Simulation summary

With optB88-vdW//rev-vdW-DF2, we obtain for the reaction MoCp(CO)2(NO)* → Mo(CO)2(NO)* + (Cp)* on Mo(110) precovered with 9.1 CO per nm² (periodic surface cell of 1.75 square nanometres) (remark: the same calculation in rev-vdW-DF2 missed its lab check on clean surfaces' barriers; a lower path may have been missed; any barrier to entering the layer is left out; only an estimate, as no saddle converged) a transition-state energy relative to the gas-phase reactant of -0.39 eV. With optB88-vdW//rev-vdW-DF2, we obtain for hydrogen loss from adsorbed CH3CH2OH (CH3CH2OH* → CH2CH2OH* + H*) on the Rh(111) slab carrying 1.9 preadsorbed C5H4Me groups per nm² (periodic surface cell of 1.57 square nanometres) (remark: the same calculation in rev-vdW-DF2 missed its lab check on clean surfaces' barriers; any barrier to entering the layer is left out) a transition-state energy relative to the gas-phase reactant of 0.11 eV. Calculations on the reaction N2H4* → 2 NH2* on Ru(10-15) precovered with 2.4 Me-amd per nm² (1.69 nm² cell, Me-amd: N,N'-dimethylacetamidinate) with rev-vdW-DF2 (remark: this method missed its lab check on clean surfaces' barriers; any barrier to entering the layer is left out) yield a transition-state energy relative to the gas-phase reactant of -1.10 eV. With optB88-vdW//rev-vdW-DF2, we obtain for the elementary step HI_ad → H_ad + I_ad on the Ir(111) surface in the presence of 7.8 coadsorbed CO per nm² (periodic surface cell of 1.03 square nanometres) (remark: the same calculation in rev-vdW-DF2 missed its lab check on clean surfaces' barriers; the layer rearranges into a higher form than its reference, and a lower one may exist; any barrier to entering the layer is left out; the saddle is mainly another motion than the bond's breaking) a transition-state energy relative to the gas-phase reactant of -0.25 eV.